Calculated properties

Compound; Symmetry; Case; Theory; Remark; Result; lab value
orthorhombic yttrium(III) fluoride; -; silicon hopping between interstitial positions, q = 0; DFT (r2SCAN); -; "migration energy along [0 1 0] 0.50 eV; upper bound to the energy barrier for migration in three dimensions 0.94 eV"; -
monoclinic zirconium(IV) oxide; -; titanium hopping between interstitial positions, q = +2; RPA+ on HSE06's orbitals; "If the spin changes on the way, to 2 unpaired electrons, the barrier in HSE06 could be as low as 2.35 eV; this method missed its lab check"; migration energy along the [1 0 1] direction 2.72 eV; -
polar orthorhombic hafnium(IV) oxide; -; tin hopping between interstitial positions, q = 0; RPA+ on HSE06's orbitals; this method missed its lab check; migration energy along the [1 0 0] direction 1.48 eV; -
ZnO; P63mc; N migration by the vacancy mechanism, wurtzite, on O's site, paired with a vacancy of O, charge +1; DFT (r2SCAN); -; "migration barrier in the (0 0 1) plane 1.49 eV; energy at the top of the highest solute-atom jump 1.11 eV; upper bound to the energy barrier for migration in three dimensions 1.64 eV"; -
zinc blende gallium monoarsenide; -; tungsten hopping between interstitial positions, q = +2, unpaired electrons: 2; RPA+ on HSE06's orbitals; "The search reached its limit of time before it had tried every likely hop, so a lower path is likelier than usual; If the spin changes on the way, to 4 unpaired electrons, the barrier in r2SCAN could be as low as 1.17 eV; If the spin changes on the way, to 4 unpaired electrons, the barrier in HSE06 could be as low as 1.24 eV"; 3D migration barrier 1.64 eV; -
Y2O3; Ia-3; Cl migration by the interstitial mechanism, bixbyite, charge -1; DFT (r2SCAN); -; 3D migration barrier 1.96 eV; -
Ni; Fm-3m; W migration by the vacancy mechanism, fcc, on Ni's site, paired with a vacancy of Ni; DFT (r2SCAN); -; "3D migration barrier 1.41 eV; energy at the top of the highest solute-atom jump 1.41 eV; activation energy for diffusion 2.85 eV; single-vacancy formation energy 1.52 eV; E_bind of the vacancy-impurity complex (attractive if > 0) 0.07 eV"; Ni (Fm-3m): activation energy of diffusion = 322 kJ/mol (for W, volume diffusion)
bixbyite diindium trioxide; -; antimony hopping between interstitial positions, q = +3; DFT (r2SCAN); In r2SCAN a form with the displaced host atom further from the guest, or the host further rearranged, lies up to 0.4 eV below the lowest compact form; 3D migration barrier 1.33 eV; -
zinc blende ZnTe; -; bromine hopping between interstitial positions, q = -1; RPA+ on HSE06's orbitals; this method missed its lab check; 3D migration barrier 0.87 eV; -
wurtzite aluminium nitride; -; phosphorus hopping between interstitial positions, q = -1; hybrid DFT (HSE06); -; 3D migration barrier 1.44 eV; -
4H-carborundum; -; antimony hopping between interstitial positions, q = +3; RPA+ on r²SCAN's orbitals; this method missed its lab check; migration barrier in the (0 0 1) plane 3.82 eV; -
hexagonal boron nitride; -; silver hopping between interstitial positions, q = +1; CCSD(T) embedded in RPA+; "In this method r2SCAN's two structures are level within 0.03 eV, so they probably aren't its own minimum and saddle, and its own barrier may be higher; this method missed its lab check"; migration barrier in the (0 0 1) plane 0.01 eV; -